At the transition-state theory on rev-vdW-DF2//r²SCAN+rVV10 level, MoCl5 adsorbed on a full inhibitor layer of trimethoxy(propyl)silane (bound by Si(nPr)(OMe)3 + H* → SiC5H13O2* + CH4O; 2.3 per nm²), less one molecule per cell, on monoclinic ZrO2(-111), hydroxylated (4.5 bridging OH per nm²) (lateral cell area: 1.33 nm²) (remark: not checked against measurements; with estimated vibrations) shows a Arrhenius activation energy of molecular desorption (400 °C) of 1.14 eV, a log10 of the rate constant of molecular desorption in s⁻¹ (250 °C) of 6.7, a log10 of the rate constant of molecular desorption in s⁻¹ (400 °C) of 9.2 and a log10 of the rate constant of molecular desorption in s⁻¹ (550 °C) of 10.7.
According to transition-state theory on rev-vdW-DF2//r²SCAN+rVV10, the reaction O-[C3H9Si]* + Hf(NMe2)4 → O-Hf(NMe2)3* + [C3H9Si]NMe2 (Hf(NMe2)4 = tetrakis(dimethylamido)hafnium) at a full inhibitor layer of (dimethylamino)trimethylsilane (bound by SiMe3(NMe2) + H* → SiC3H9* + C2H7N; 3.1 per nm²) on hydroxylated m-HfO2(-111) (2.3 terminal OH/nm², 2.3 bridging OH/nm²) (lateral cell area 1.31 nm², under 10 Pa of gas) (remark: not checked against measurements; from a constrained structure, not a true saddle; the final products' energy is unknown; with estimated vibrations) has a log10 of the net rate per site in s⁻¹, ignoring competing reactions (150 °C) of -46.9, a log10 of the net rate per site in s⁻¹, ignoring competing reactions (250 °C) of -39.6 and a log10 of the net rate per site in s⁻¹, ignoring competing reactions (350 °C) of -34.6.
At the r²SCAN+rVV10 level, the reaction O-H* + GaCl3 → O-GaCl2* + HCl at a full inhibitor layer of (dimethylamino)trimethylsilane (bound by SiMe3(NMe2) + H* → SiC3H9* + C2H7N; 2.8 per nm²), less one molecule per cell, on amorphous SiO2 with 4.1 OH per nm² (1.45 nm² cell) (remark: one patch of a glass that a learned potential made; the slab has a lower form) shows a Bader charge of the reacting H atom at the transition state of 0.53 e, a Bader charge of the reacting Ga atom at the transition state of 1.78 e and a Bader charge of the reacting Cl atom at the transition state of -0.60 e.
According to r²SCAN+rVV10, H2 adsorbed on TiN(111), with a full layer of O in the places of the next N, and H on one O in three, carrying the product of O-H* + MoOCl4 → O-MoOCl3* + HCl (0.93 nm² cell) (remark: the precursor's own reaction is doubtful) has a shortest distance from the molecule's H to the surface's O of 2.60 Å and a net Bader charge of the adsorbed molecule of 0.00 e.
According to transition-state theory on optB88-vdW//r²SCAN+rVV10, the reaction [C8H20NSi]* + Hf(NMe2)4 → NMe2* + [C8H20NSi]Hf(NMe2)3* (Hf(NMe2)4 = tetrakis(dimethylamido)hafnium) at a full inhibitor layer of (tert-butyl)(dimethylamino)dimethylsilane (bound by SiMe2(tBu)(NMe2) → SiC8H20N* + ½ H2; 2.0 per nm²) on W(110) (clean surface) (lateral cell area 1.48 nm², under 10 Pa of gas) (remark: not checked against measurements; from a constrained structure, not a true saddle; with estimated vibrations) has a log10 of the rate constant of the reaction from the adsorbed state in s⁻¹ (250 °C) of -31.0.
At the transition-state theory on ωB97M-V//r²SCAN+rVV10 level, the reaction PH2(tBu) → PH(tBu)* + H* (PH2(tBu) = (tert-butyl)phosphine) on Si0.5Ge0.5(100)(2×1) at 1 ML Cl coverage (one Cl on each dimer atom) (lateral cell area 1.22 nm², under 10 Pa of gas) (remark: r2SCAN+rVV10 missed its lab check on sticking probabilities; a lower, reacted state exists; one random arrangement of the alloy; the product can fall back, so it assumes a further step that takes 1 s; with estimated vibrations) shows a log10 of the net rate per site in s⁻¹, ignoring competing reactions (150 °C) of -15.9, a log10 of the net rate per site in s⁻¹, ignoring competing reactions (250 °C) of -15.4, a log10 of the net rate per site in s⁻¹, ignoring competing reactions (350 °C) of -15.0 and a log10 of the net rate per site in s⁻¹, ignoring competing reactions (450 °C) of -14.7.
At the r²SCAN+rVV10 level, the reaction Ru(CO)3(chd·H)* + H2 → Ru(CO)2(chd·H)(H2)* + CO on amorphous TiO2 with 4.1 OH per nm², carrying the product of O-H* + Ru(chd)(CO)3 → O-Ru(CO)3(chd·H)* (lateral cell area: 1.46 nm²) (remark: one patch of a glass that a learned potential made) shows a length of the new Ru-H bond in the product of 1.81 Å.
According to transition-state theory on optB88-vdW//r²SCAN+rVV10, the reaction C4H11O3Si* + H2 → Si(nBu)(OH)3 + H* at a full inhibitor layer of butyltrihydroxysilane (bound by Si(nBu)(OH)3 → SiC4H11O3* + ½ H2; 5.1 per nm²) on Ru(0001) (clean surface) (lateral cell area 1.57 nm², under 10 Pa of gas) (remark: r2SCAN+rVV10 missed its lab check on layers' densities and losses; other bonds change too) has a log10 of the reverse rate constant in s⁻¹ (250 °C) of 11.6, a Arrhenius activation energy of desorption of the gaseous product (250 °C) of 1.38 eV and a log10 of the rate constant of desorption of the gaseous product in s⁻¹ (250 °C) of 9.9.
According to transition-state theory on HSE06-D3(BJ)//r²SCAN+rVV10, the reaction F* + HfCl4 → Cl* + HfFCl3 at a full inhibitor layer of (dimethylamino)trimethylsilane (bound by SiMe3(NMe2) → SiMe3(NMe2)*; 0.9 per nm²) on a-Al2O3 surface covered with fluorine at 7.2 atoms/nm² (lateral cell area 1.11 nm², under 10 Pa of gas) (remark: not checked against measurements; one patch of a glass that a learned potential made; the slab has a lower form; with estimated vibrations) has a Arrhenius activation energy of desorption of the gaseous product (250 °C) of 1.34 eV and a log10 of the rate constant of desorption of the gaseous product in s⁻¹ (250 °C) of 4.8.
At the transition-state theory on optB88-vdW//r²SCAN+rVV10 level, the reaction Hf(NMe2)4 → C8H23HfN4* + H* (by C-H scission; Hf(NMe2)4 = tetrakis(dimethylamido)hafnium) at a full inhibitor layer of butanethiol (bound by BuSH → C4H9S* + ½ H2; 6.5 per nm²), less one molecule per cell, on bare NiAl(110) surface (lateral cell area 0.92 nm², under 10 Pa of gas) (remark: not checked against measurements; a lower path may exist; a surface atom is drawn up, over an unknown barrier; from a constrained structure, not a true saddle; the reference layer relaxed to a lower form; with estimated vibrations) shows a log10 of the rate constant of the reaction from the adsorbed state in s⁻¹ (250 °C) of -33.6.
At the r²SCAN+rVV10 level, the reaction AsH3 → AsH2* + H* on Ge(100)-(2×1), with one H on each dimer atom (1.28 nm² cell) shows a length of the new As-Ge bond in the product of 2.44 Å and a length of the new H-Ge bond in the product of 1.53 Å.
According to rev-vdW-DF2//r²SCAN+rVV10, the reaction Hf(MeCp)2Me(OMe) → C14H19HfO* + H* (by C-H scission; Hf(MeCp)2Me(OMe) = methoxo(methyl)bis(methylcyclopentadienyl)hafnium) on bare C54-phase TiSi2(001) (lateral cell area: 1.57 nm²) (remark: not checked against measurements; the slab has a lower form) has a reaction energy (from the separated reactants to the adsorbed products) of -1.92 eV.
At the transition-state theory on r²SCAN+rVV10 level, the reaction [C4H12NSi]* + Ru(EtCp)2 → EtCp* + [C4H12NSi]Ru(EtCp)* (Ru(EtCp)2 = bis(ethylcyclopentadienyl)ruthenium) at a full inhibitor layer of bis(dimethylamino)dimethylsilane (bound by SiMe2(NMe2)2 + H* → SiC4H12N* + C2H7N; 1.9 per nm²), less one molecule per cell, on disordered RuO2 layer on Ru(0001), with 3.8 OH per nm² (a model of ruthenium's native oxide) (1.57 nm² cell, gas at 10 Pa) (remark: not checked against measurements; a structure isn't fully relaxed; from a constrained structure, not a true saddle; its electronic state is in doubt; one patch of a glass that a learned potential made; with estimated vibrations) shows a log10 of the prefactor of the reaction from the adsorbed state in s⁻¹ (250 °C) of 13.5 and a log10 of the rate constant of the reaction from the adsorbed state in s⁻¹ (250 °C) of -34.8.
According to rev-vdW-DF2//r²SCAN+rVV10, the reaction Ru(tmm)(CO)3 → C7H5O3Ru* + H* (by C-H scission; Ru(tmm)(CO)3 = tricarbonyl(trimethylenemethane)ruthenium) at a full inhibitor layer of (dimethylamino)trimethylsilane (bound by SiMe3(NMe2) → SiC5H14N* + ½ H2; 1.9 per nm²) on Ir(111) (clean surface) (lateral cell area: 1.59 nm²) (remark: not checked against measurements; the inhibitors move aside, over an unknown barrier) has a reaction energy (from the separated reactants to the adsorbed products) of -0.54 eV.
According to rev-vdW-DF2//r²SCAN+rVV10, the reaction RuO4 → RuO3* + O* at a full inhibitor layer of butyl(dimethylamino)dimethylsilane (bound by SiMe2(nBu)(NMe2) → SiC8H20N* + ½ H2; 1.3 per nm²) on Cu(111) (clean surface) (lateral cell area: 1.48 nm²) (remark: not checked against measurements) has a transition-state energy (relative to the separated reactants) of -1.88 eV, an activation barrier (from the adsorbed state) of 1.13 eV, a shift of the transition-state energy by the inhibitor (inhibited less uninhibited surface, each at its best site) of -0.08 eV and a reaction energy (from the separated reactants to the adsorbed products) of -1.90 eV.
According to transition-state theory on HSE06-D3(BJ)//r²SCAN+rVV10, the reaction MoO2Br* + H2 → MoHOBr(OH)* on amorphous Ta2O5 surface of 4.7 OH/nm² carrying the O-MoO2Br* product of the MoO2Br2 step O-H* + MoO2Br2 → O-MoO2Br* + HBr (lateral cell area 1.27 nm², under 10 Pa of gas) (remark: not checked against measurements; one patch of a glass that a learned potential made; the precursor's own reaction is doubtful; the product can fall back, so it assumes a further step that takes 1 s; the reference surface relaxed to a lower form; the slab has a lower form; with estimated vibrations) has a log10 of the net rate per site in s⁻¹, ignoring competing reactions (150 °C) of -16.4, a log10 of the net rate per site in s⁻¹, ignoring competing reactions (250 °C) of -15.5, a log10 of the net rate per site in s⁻¹, ignoring competing reactions (350 °C) of -14.9 and a log10 of the net rate per site in s⁻¹, ignoring competing reactions (450 °C) of -14.4.
At the transition-state theory on optB88-vdW//r²SCAN+rVV10 level, MoF6 adsorbed on GaN(0001) with a mixed 3:1 OH:H2O termination, one group on every top Ga atom (lateral cell area: 1.05 nm²) (remark: not checked against measurements; includes a surface proton's move; the polar slab has an unscreened field; the slab has a lower form) shows a Arrhenius activation energy of molecular desorption (250 °C) of 1.45 eV, a log10 of the rate constant of molecular desorption in s⁻¹ (150 °C) of 1.8, a log10 of the rate constant of molecular desorption in s⁻¹ (250 °C) of 5.1, a log10 of the rate constant of molecular desorption in s⁻¹ (350 °C) of 7.3 and a log10 of the rate constant of molecular desorption in s⁻¹ (450 °C) of 8.9.
At the rev-vdW-DF2//r²SCAN+rVV10 level, the reaction [C4H9S]* + Hf(NMe2)4 → NMe2* + [C4H9S]Hf(NMe2)3 (Hf(NMe2)4 = tetrakis(dimethylamido)hafnium) at a full inhibitor layer of butanethiol (bound by BuSH + NH2* → C4H9S* + NH3; 3.4 per nm²), less one molecule per cell, on Si(100)(2×1) saturated with one NH2/H pair per dimer (all NH2 on one side of the row) (lateral cell area: 1.18 nm²) (remark: not checked against measurements) shows a reaction energy (from the separated reactants to the adsorbed products) of -0.72 eV.
At the optB88-vdW//r²SCAN+rVV10 level, MoCl5 adsorbed on a full inhibitor layer of phenylphosphonic acid (bound by PhPO3H2 → PC6H6O3* + ½ H2; 2.0 per nm²), less one molecule per cell, on Mo(110) (clean surface) (lateral cell area: 1.54 nm²) (remark: not checked against measurements) shows a molecular adsorption energy (negative if bound) of -6.58 eV.
According to r²SCAN+rVV10, the reaction [C6H6N]* + MoO2Cl2 → Cl* + [C6H6N]MoO2Cl at a full inhibitor layer of aniline (bound by aniline + OH* → C6H6N* + H2O; 4.9 per nm²), less one molecule per cell, on (0001) facet of wurtzite-type ZnO bearing 5.6 bridging hydroxyl (OH) groups per square nanometer (lateral cell area: 1.44 nm²) (remark: not checked against measurements; an unconfirmed saddle; the polar slab has an unscreened field) has a transition-state energy (relative to the separated reactants) of -0.60 eV and an activation barrier (from the adsorbed state) of 0.06 eV.
According to transition-state theory on rev-vdW-DF2//r²SCAN+rVV10, the reaction Ru(dmbd)(CO)3 → C9H9O3Ru* + H* (by C-H scission, on the surface's metal atoms; Ru(dmbd)(CO)3 = tricarbonyl(2,3-dimethylbutadiene)ruthenium) on bare cubic TaN(100), distorted (1.54 nm² cell, gas at 10 Pa) (remark: this method missed its lab check on sticking probabilities; a structure isn't fully relaxed; includes a rearrangement of the surface; its electronic state is in doubt; other bonds change too; the adsorbed molecule has a nearly broken bond; the ideal slab's distortion is peculiar to this cell; with estimated vibrations) has a Arrhenius activation energy of the reaction from the adsorbed state (250 °C) of 0.80 eV and a log10 of the rate constant of the reaction from the adsorbed state in s⁻¹ (250 °C) of 5.9.
At the r²SCAN+rVV10 level, the reaction MoCl5 → MoCl4* + Cl* at a full inhibitor layer of butanal (bound by butanal → C4H7O* + ½ H2; 5.4 per nm²) on Pt(111) (clean surface) (lateral cell area: 1.67 nm²) (remark: not checked against measurements; a product has no bond to the surface, and might desorb; the inhibitors move aside, over an unknown barrier; the reference layer relaxed to a lower form) shows a reaction energy (from the separated reactants to the adsorbed products) of -0.52 eV.
According to transition-state theory on HSE06-D3(BJ)//r²SCAN+rVV10, the reaction Ru(cymene)(chd) → C16H21Ru* + H* (by C-H scission, and then H2O leaves to the gas, taking the surface's OH with it; Ru(cymene)(chd) = (1,3-cyclohexadiene)(p-cymene)ruthenium) on model of the native oxide film on cobalt, wurtzite CoO(0001) with bridging OH at a surface density of 5.7 nm⁻² (lateral cell area 1.40 nm², under 10 Pa of gas) (remark: r2SCAN+rVV10 missed its lab check on sticking probabilities; a lower path may exist; with estimated vibrations) has a Arrhenius activation energy of the reaction from the adsorbed state (250 °C) of 1.26 eV, a log10 of the rate constant of the reaction from the adsorbed state in s⁻¹ (250 °C) of 0.1, a log10 of the reverse rate constant in s⁻¹ (250 °C) of 7.8 and a log10 of the reaction probability per collision (250 °C) of -8.8.
According to transition-state theory on rev-vdW-DF2//r²SCAN+rVV10, Mo(CO)6 adsorbed on a full inhibitor layer of octylphosphonic acid (bound by OctPO3H2 + NH2* → PC8H18O3* + NH3; 4.3 per nm²), less one molecule per cell, on amorphous Si3N4 with 4.3×10¹⁴ cm⁻² NH2 and 4.3×10¹⁴ cm⁻² NH (lateral cell area: 1.16 nm²) (remark: not checked against measurements; one patch of a glass that a learned potential made; the reference layer relaxed to a lower form; the slab has a lower form; with estimated vibrations) has a log10 of the rate constant of molecular desorption in s⁻¹ (150 °C) of 12.6.